trigonal Al$_3$In$_3$NP$_5$ (P3m1, trigonal) by DFT (r2SCAN) => formation energy -0.43 eV per atom
monoclinic zirconium disulfide (ZrS$_2$) (P2$_1$/m, monoclinic) by DFT (LDA) (remark: doubtful: it includes the strain energy of another functional's geometry) => formation energy -1.70 eV per atom; vs observed: ZrS2 (hexagonal, P-3m1): formation enthalpy -577.4 kJ/mol (298 K)
CuMnGaSeS2 (P1) by hybrid DFT (HSE06) (remark: not the ground state; doubtful: it includes the strain energy of another functional's geometry) => formation energy -0.80 eV per atom
trigonal SSeSnZn (P3m1, trigonal) by rVV10 => formation energy -0.53 eV per atom
monoclinic SeTe$_3$W$_2$ (P2/m, monoclinic) by rVV10 => formation energy -0.08 eV per atom
orthorhombic CaRhZn (Pnma, orthorhombic) by r2SCAN+SOC (remark: doubtful: it includes the strain energy of another functional's geometry) => formation energy -0.47 eV per atom
hexagonal As$_3$B$_4$P (P6$_3$mc, hexagonal) by r2SCAN+D4 (remark: doubtful: it includes the strain energy of another functional's geometry) => formation energy -0.20 eV per atom
MoWFe6Si4 (I4/mmm) by DFT-PBEsol => formation energy -0.43 eV per atom
monoclinic Ba$_2$CaS$_2$Se$_2$Sr (P2/m, monoclinic) by DFT-PBEsol => formation energy -2.09 eV per atom
monoclinic Cu$_2$Ga$_2$S$_3$Se$_2$Zn (Cm, monoclinic) by DFT (r2SCAN) => formation energy -0.69 eV per atom
orthorhombic Cd$_2$HgS$_2$Te (Imm2, orthorhombic) by PET-MAD-S 1.6 (machine-learned potential) => formation energy -0.56 eV per atom
tetragonal Cl$_4$HNa$_5$ (I4/mmm, tetragonal) by TPSS (remark: doubtful: it includes the strain energy of another functional's geometry) => formation energy -1.51 eV per atom
orthorhombic AlAsGa$_2$Sb$_2$ (C222, orthorhombic) by rVV10 (remark: doubtful: it includes the strain energy of another functional's geometry) => formation energy -0.19 eV per atom
orthorhombic FePt$_2$Zr$_5$ (Pbam, orthorhombic) by DFT (LDA) (remark: doubtful: it includes the strain energy of another functional's geometry) => formation energy -0.59 eV per atom
orthorhombic Ag$_3$AuPd$_4$Zn$_2$ (Amm2, orthorhombic) by DFT (r2SCAN) => formation energy -0.33 eV per atom
monoclinic Pd$_3$SeTe$_3$ (Cm, monoclinic) by r2SCAN+D3(BJ) => formation energy -0.31 eV per atom
tetragonal Fe$_5$NbV$_4$ (P4/mmm, tetragonal) by MS1 (remark: doubtful: it includes the strain energy of another functional's geometry) => formation energy -0.15 eV per atom
hexagonal As$_2$Cs$_4$KNa (P$\bar{6}$m2, hexagonal) by DFT-PBEsol => formation energy -0.32 eV per atom
Au3Bi5Sb (P31m) by hybrid DFT (HSE06) (remark: doubtful: it includes the strain energy of another functional's geometry) => formation energy 0.04 eV per atom
monoclinic LaNb$_2$O$_6$ (C2/m, monoclinic) by DFT-PBEsol => formation energy -2.96 eV per atom
hexagonal Ni$_2$SbSn (P$\bar{6}$m2, hexagonal) by DFT (r2SCAN) => formation energy -0.26 eV per atom
tetragonal Cu$_3$InSe$_4$ (I$\bar{4}$2m, tetragonal) by r2SCAN+D4 (remark: doubtful: it includes the strain energy of another functional's geometry) => formation energy -0.37 eV per atom
monoclinic Co$_5$Fe$_2$Pd$_5$ (C2/m, monoclinic) by PET-OMat-S (machine-learned potential) => formation energy 0.02 eV per atom
cubic CdNi$_6$O$_8$Sr (Pm$\bar{3}$, cubic) by AM05 (remark: doubtful: it includes the strain energy of another functional's geometry) => formation energy -1.11 eV per atom